1. Hf1 O6 Sn1 Zn2 (P2_1/c, No. 14): B3LYP (remark: doubtful: it includes the strain energy of another functional's geometry) energy of mixing from ZnHfO3 and ZnSnO3 in the Pnma structure -0.507 meV/atom